{"formula": "sigma-5 (310)[001] symmetric tilt grain boundary in fcc Rh with C impurity", "case": "0.91 nm² per solute atom", "xc": "PBEsol", "remark": "the same calculation in r2SCAN missed its lab check", "solute binding energy at the most stable site relative to an interstitial site in bulk Rh, negative if bound [eV]": -0.82}